Simulation summary

With harmonic transition-state theory on rev-vdW-DF2, we obtain for the elementary step Al(C2H5)3* → Al(C2H5)2* + C2H5* over the Al/Sc termination of Al3Sc(111) after deposition of 16.4 Al atoms per nm² (1.16 nm² cell) (remark: this method missed its lab check on clean surfaces' barriers; may be too fast, as any rise to the separated fragments isn't counted) a log10 of the reaction probability per collision from the gas (300 °C) of 0.0. Calculations on SiCl4 adsorbed on silicon (100)-(2×1) with one OH and one H on every dimer, the OH groups lined up on the same side of the row (coverage 0.85 per nm², intact) with RPBE-D3//r2SCAN+rVV10 (remark: not checked against measurements) yield an adsorption energy (negative if bound) of -0.35 eV. With r2SCAN+rVV10, we obtain for wurtzite InN, 180° domain wall, (31-40) wall plane (an IDB* with a kink every 3½ cells, whose step moves those kinks, at +4% biaxial strain across the polar axis) (remark: this method missed its lab check; one structure has almost no gap) an expansion across the wall of 6 pm. With ωB97X-D3(BJ), we obtain for gaseous Si(SH)4 (name: tetrakis(sulfanyl)silane) a Hirshfeld charge on the Si atom of 0.23 e and a Hirshfeld charge on each sulfanyl ligand of -0.06 e. With ωB97M-V//ωB97X-D3(BJ), we obtain for the gas-phase dissociation Co(CO)(NO)(OH2)⁺ → Co(CO)(OH2)⁺ + NO (remark: not checked against measurements; unsure, as CCSD(T) disagrees; spin-contaminated) a dissociation energy at 0 K of 0.87 eV. With rev-vdW-DF2, we obtain for CH3CHCH on Ir(111) (remark: some starts fell apart, so it may be short-lived) a net Bader charge on the adsorbate of -0.18 e, a work function change on adsorption (one adsorbate per 1.03 nm²) of -0.54 eV and a highest harmonic wavenumber of the adsorbate of 3007 cm-1. Calculations on an N atom (bonded to 2 H and N, and to Si of the surface) of intact adsorbed N2H4 on dried a-SiO2 slab with a free OH coverage of 1.4 nm⁻² and strained Si exposed at the surface (coverage 0.69 per nm²) with PBEsol ΔSCF on r2SCAN+rVV10 geometries (remark: not checked against measurements; one small patch, and a learned potential made the glass; the surface is metastable, as it has a lower form) yield a core-level N 1s binding-energy shift (relative to N bonded to 2 H and N in gaseous N2H4) of 2.41 eV. With PBEsol ΔSCF on HSE06 geometries, we obtain for the mean line of the regular Ga atoms inside the amorphous InGaZn4O7 in a stack of a-Al2O3 on a-InGaZn4O7 (remark: one small model of the interface) a difference of the Ga 2p binding energy from that of gaseous GaCl3 (the solid's counted from the valence band maximum of amorphous InGaZn4O7, and the gas's from the vacuum level) of -10.06 eV. With PBE0-D3(BJ)/SMD//B3LYP-D4, we obtain for ethylenediamine-assisted hydrolysis of the Si–N bond in the silicon nitride cluster model SiF3-NHSiH3 in aqueous solution (3 further explicit waters, etchant at 1 mol/L, associative path) (remark: this method missed its lab check; in ωB97M-V/SMD it lies below a neighboring minimum, so is no barrier from that side) a Gibbs energy of the fourth transition state relative to the separated reactants (H transfer, 25 °C) of -22.5 kJ/mol and a Gibbs energy of the fifth transition state relative to the separated reactants (Si-N breaks, 25 °C) of -16.8 kJ/mol. With HSE, we obtain for amorphous indium gallium zinc oxide (In:Ga:Zn = 1:4:1 in atomic ratio) with interstitial hydrogen (remark: a learned potential made the glass; not checked against measurements; leaves out levels buried in the valence band; some of its traps are shallow in r2SCAN, and may ionise in a larger cell) a standard deviation over sites of the filled Kohn-Sham defect level (charge -1, as a hydroxyl beside two trapped electrons) of 0.39 eV. Calculations on the reaction NbCp(CO)4* + H* → Nb(CO)4* + CpH* on Si-terminated NbSi2(10-12) with harmonic transition-state theory on r2SCAN+rVV10//rev-vdW-DF2 (remark: the same calculation in rev-vdW-DF2 missed its lab check on barriers; the surface itself rearranges; the saddle is only one stage's, and another may be higher; the barrier may be far too high, as the path may not begin at the reactant's lowest pose; DFT didn't follow the whole path) yield a log10 of the backward rate constant in s⁻¹ (300 °C, per site at unit coverages) of -9.4. Calculations on Ge-site Rh in Ge1 Si3 (P-4m2, #115) (an ordered alloy) with DD-RSH-CAM yield a distance from the Rh atom to its nearest neighbour, Si (charge +1) of 2.30 Å, a displacement of the Rh atom from the lattice site (charge +1) of 0.06 Å, a distance from the Rh atom to its nearest neighbour, Si (charge 0) of 2.29 Å, a displacement of the Rh atom from the lattice site (charge 0) of 0.07 Å, a distance from the Rh atom to its nearest neighbour, Si (charge -1) of 2.28 Å and a displacement of the Rh atom from the lattice site (charge -1) of 0.08 Å. With r2SCAN+rVV10, we obtain for non-polar orthorhombic (Pbcn) HfO2 with Fe on 18.8% of the cation sites and compensating vacancies on 4.69% of the O sites (stress-free, one quasi-random Hf26Fe6O61 cell) (remark: not checked against measurements) an energy relative to the polar Pca21 phase of 45.8 meV per formula unit. With RPBE//rev-vdW-DF2, we obtain for the (211) surface of MoSi2 (I4/mmm) (outer planes as cut: Si/Si/Mo/Si at depths of 0.0/0.5/0.9/1.4 Å, axes: 3.2 × 3.2 × 7.9 Å) (remark: not checked against measurements) a surface energy (at mid-range chemical potentials) of 2.26 J/m2. Calculations on an O atom (bonded to 2 Ga and 1 Zn; 2.97 Å from the defect) at an O vacancy (charge +2; the missing O was bonded to 2 Ga and 2 Zn; nearest metals Zn at 1.8 Å, Zn at 2.5 Å, Ga at 2.5 Å, Ga at 2.6 Å and Zn at 3.5 Å) in a-InGaZnO4 (low density, 5.24 g/cc) with LAK on r2SCAN geometries (remark: such values missed their lab check; a learned potential made the glass; includes a lasting rearrangement of the glass; the sign means little, as η is near 1) yield a quadrupole coupling C_Q of ¹⁷O of -4.67 MHz. With HSE, we obtain for an O vacancy near the interface of amorphous HfO2 on amorphous InGaZn4O7 (0.6 Å into the amorphous InGaZn4O7 from interface 1, at a site bonded to 1 Ga + 1 Hf + 1 Zn) (remark: one site in one model) a net spin moment (charge state +2) of 0.00 μB and a shortest distance across the vacancy, Ga-Zn (charge state +2) of 4.23 Å. With LAK, we obtain for Cu1 Li2 Sn1 (F-43m, #216) (r2SCAN structure) a product ρλ of resistivity and mean free path (constant mean free path) of 11.2 ×10⁻¹⁶ Ω m². Calculations on a H interstitial in sphalerite (ZnS) (in its lowest form at each charge) with HSE (remark: it may have changed its form; not checked against measurements) yield a transition level above the valence band top at -2% biaxial strain in the (001) plane in the most favourable orientation (+1/-1) of 2.168 eV. Calculations on the reaction B-C + HF → B-F + H-C of one molecule with one B-C bond in amorphous SiBCN with 8% H (modelled as Si28B24N54C8H10) (at one 1.61 Å bond picked as typical, with the attacked B bonded to 2 N and 1 C, and the leaving C to 1 B and 3 Si at angles of 102°, 110° and 132° to the bond) with r2SCAN+rVV10 (remark: the glass is a bond-switching model; this glass's gap and easiest reactions may be those of defects) yield a zero-point correction to the energy of the molecule beside the bond before it reacts (relative to the free gas and the empty glass) of 0.07 eV, a zero-point correction to the transition-state energy (relative to the free gas and the empty glass) of -0.05 eV and a zero-point correction to the reaction energy (from the free gas and the empty glass) of 0.12 eV. Calculations on the decomposition of adsorbed SiI2OC(CH3)(CHC(CH3)(O)) to adsorbed acetylacetonate and adsorbed SiI2 on the silicon-terminated (011) surface of PtSi (indexed with b < a < c) (acac: acetylacetonate) with r2SCAN+rVV10//rev-vdW-DF2 (remark: not checked against measurements) yield a reaction energy (each species adsorbed separately) of 0.88 eV. With B2GP-PLYP-D3(BJ)//ωB97X-D3(BJ), we obtain for the electron-attachment-induced cleavage of vapor-phase RuH(CO)2 into neutral Ru(CO)2 and the atomic hydrogen anion (remark: not checked against measurements) a thermochemical threshold energy at 0 K of 1.85 eV. Calculations on the initial uptake of bis(cyclopentadienyl)ruthenium after the inhibitor butanal (100 Pa; a layer with a one-molecule gap in each cell wherever it stays) on bare TiN(100) substrate compared with an amorphous Si3N4 substrate exposing 4.3 NH2 and 4.3 NH sites per nm² (precursor at 10 Pa) with transition-state theory on optB88-vdW//r2SCAN+rVV10 (no better than guessing on published processes) (remark: r2SCAN+rVV10 missed its lab check on sticking probabilities; first steps on ideal surfaces, not a film's selectivity; one patch of a glass that a learned potential made; the limits are for a further step that takes 1 s or no time; the slab has a lower form; this approach missed its lab check on selectivity; uptake on TiN(100) is rough) yield a lower limit of log10 of the uptake rate on TiN(100) over that on Si3N4 (150 °C) of -14.2, a lower limit of log10 of the uptake rate on TiN(100) over that on Si3N4 (250 °C) of -11.4, a lower limit of log10 of the uptake rate on TiN(100) over that on Si3N4 (350 °C) of -10.8, a upper limit of log10 of the uptake rate on TiN(100) over that on Si3N4 (150 °C) of -12.0, a upper limit of log10 of the uptake rate on TiN(100) over that on Si3N4 (250 °C) of -9.6 and a upper limit of log10 of the uptake rate on TiN(100) over that on Si3N4 (350 °C) of -7.9. With optB88-vdW//r2SCAN+rVV10, we obtain for the reaction [C6H6N]* + Mo(MeCp)(CO)2(NO) → [C6H6N]Mo(MeCp)(CO)(NO)* + CO (Mo(MeCp)(CO)2(NO) = dicarbonyl(methylcyclopentadienyl)(nitrosyl)molybdenum) at a full inhibitor layer of aniline (bound by aniline + OH* → C6H6N* + H2O; 4.5 per nm²) on amorphous Al2O3 with 7.2 OH/nm² (1.11 nm² cell) (remark: not checked against measurements; from a constrained structure, not a true saddle; one patch of a glass that a learned potential made; the slab has a lower form) a transition-state energy (relative to the separated reactants) of 4.06 eV and an activation barrier (from the adsorbed state) of 4.82 eV. With ωB97M-V//ωB97X-D3(BJ), we obtain for the gas-phase dissociation SeH(tBu)⁺ → SeH⁺ + tBu (remark: not checked against measurements) a dissociation energy at 0 K of 3.77 eV.